SiH3 adsorbed on Ir(111) precovered with 1.9 acac per nm², 1.61 nm² cell, acac: acetylacetonate by r2SCAN+rVV10//rev-vdW-DF2 (remark: the same calculation in rev-vdW-DF2 missed its lab check on clean surfaces; a bond is so stretched that an adsorbate may be little more than its pieces) -> formation energy (against SiH4(g) and H2(g)) -2.33 eV
a-InGaZnO (In:Ga:Zn = 2:1:3), O atom (bonded to 2 In and 2 Zn at 1.94 to 2.28 Å), non-defective cell, melt-quench realization 1 by HSE06 on r2SCAN geometries (remark: such values missed their lab check; a learned potential made the glass) -> quadrupole coupling C_Q of ¹⁷O 1.66 MHz
amorphous HfO2 surface with an OH density of 6.7 nm⁻², (cyclopentadienyl)tris(dimethylamido)hafnium adsorbed on a full inhibitor layer of ethanol (bound by EtOH + OH* → C2H5O* + H2O; 5.9 per nm²), less one molecule per cell,, 10 Pa gas pressure, 1.19 nm² cell by transition-state theory on r2SCAN+rVV10 (remark: not checked against measurements; one patch of a glass that a learned potential made; with estimated vibrations) -> log10 of the equilibrium fractional coverage by the intact molecule, ignoring reactions (250 °C) -7.2
reaction CF3CF2CHF2(g) + e⁻ → CHF2CFCF3⁺(g) + F⁻(g) + e⁻, parent molecule: 1,1,1,2,2,3,3-heptafluoropropane by B2GP-PLYP-D3(BJ)//ωB97X-D3(BJ) (remark: not checked against measurements) -> thermochemical threshold energy at 0 K 11.29 eV
F-43m InP host with germanium incorporated at 3.7% of the phosphorus lattice positions (7.3×10²⁰ cm⁻³), periodically arranged neutral impurities, cell dimensions from r2SCAN+rVV10 for the undoped crystal, no spin-orbit interaction by r²SCAN (remark: not checked against measurements; one dopant per cell can't show mixed charge states) -> number of free holes per dopant 1
bond scission in a free GeH2(CO) molecule to form GeH2 and CO by r2SCAN-D4//ωB97X-D3(BJ) (remark: not checked against measurements) -> bond dissociation energy at 0 K 1.05 eV
gaseous MnBr2, name: manganese dibromide by ωB97M-V//ωB97X-D3(BJ) (remark: spin-contaminated) -> change in the cation's energy on relaxing from the neutral's geometry -0.22 eV
near-interface Si dangling bond with three Si back-bonds at HfSiO4/Si(001), 0.5 Å into the Si from interface 2, the lower (001) face of Si against HfSiO4, total charge +1, reaction: Si-H + H on an anion → bare Si + H2 by r2SCAN + transition-state theory with a kT/h prefactor (remark: one path at one site in one model; the H2 is bound to the site; the reactants have a lower arrangement; the same calculation in HSE06 missed its lab check) -> log10 of the zero-point-corrected forward rate per second (at 125 °C) 1.0, log10 of the zero-point-corrected forward rate per second (at 400 °C) 6.1
clean W(110), HfCl4 adsorbed on a full inhibitor layer of trimethoxy(phenyl)silane (bound by SiPh(OMe)3 → SiC9H13O3* + ½ H2; 1.3 per nm²), less one molecule per cell,, cell footprint 1.48 nm² by r2SCAN+rVV10 -> shortest distance from the molecule's Cl to the surface's W 2.53 Å, shortest distance from the molecule's Hf to the surface's W 2.75 Å, height of the precursor's Hf above the undisturbed layer's top heavy atom -2.9 Å, net Bader charge of the adsorbed molecule -0.81 e
amorphous InGaZnO4, O atom (bonded to 1 In, 1 Ga and 2 Zn at 1.90 to 2.17 Å) (the lower in coupling of 2 such), defect-free, quenched sample 5 by HSE06 on r2SCAN geometries (remark: such values missed their lab check; a learned potential made the glass) -> quadrupole coupling C_Q of ¹⁷O -3.10 MHz
loss of F⁻ from TeF4 on gas-phase electron attachment to leave neutral TeF3 by ωB97M-V//ωB97X-D3(BJ) (remark: not checked against measurements) -> thermochemical threshold energy at 0 K 0.99 eV
rupture by HF in an aqueous medium of the silicon-silicon bond in the Si(GeH3)(SiH3)(OH)-SiH3 cluster used to model SiGe, 3 extra explicit H2O, [etchant] = 1 M, associative pathway by LC-ωPBE-D3(BJ)/SMD//B3LYP-D4 (remark: this method missed its lab check) -> Gibbs energy barrier at 25 °C (largest rise from the reactants or any minimum reached first) 107.8 kJ/mol, log10 of the Eyring rate per bond in s⁻¹ (25 °C, 1 mol/L of etchant) -6.1
restructured a-Si3N4 with NH2 and NH groups after adsorption of 6.9 HCl molecules per nm², removal of one surface atom as NH3(g), simulation cell with a 1.16 nm² cross-section parallel to the surface by r2SCAN+rVV10 (remark: not checked against measurements; a rebuilt layer, which a real surface needn't reach; an upper bound; one patch of a glass that a learned potential made) -> removal energy (at the easiest site found, with any ligands taken from the surface) 1.36 eV
PdIn (Pm-3m), r2SCAN structure by r2SCAN+SOC + Boltzmann transport with a constant relaxation time (remark: the same calculation in r2SCAN missed its lab check on Hall coefficients for a constant mean free path) -> ordinary weak-field Hall coefficient at 295 K (negative if electron-like) 0.470 ×10⁻¹⁰ m³/C
Hf0.5Zr0.5O2 (polar orthorhombic Pca2₁) doped with Be on 6.25% of the cation sublattice and charge-balanced by vacancies on 3.12% of O sites, no applied stress, one SQS realization with cell contents Hf15Zr15Be2O62 by PBEsol (remark: not checked against measurements) -> mean optical permittivity 5.12
Si at the coincidence interface of Cu(111) with β-Si3N4(0001), substituting on the most open Cu site, one solute atom per 0.50 nm², matched at 9:1 surface cells, rotated by 0°, Si3N4 strained by -0.3% and -0.3% by r²SCAN (remark: not checked against measurements; an idealized interface, with no sites tried inside the Si3N4) -> segregation energy from a substitutional site in bulk Cu (negative if bound) -0.14 eV